Simulation summary

compound; space group; case; method; result
ScSnO2; R-3m; (11-20) surface, 6.4 Å film; DFT-HSE06; ionization energy 3.87 eV
Sc9ZrIn2; P4/mmm; -; DFT-PBEsol; density of states within about 0.4 eV of the Fermi level 1.348 states/eV per atom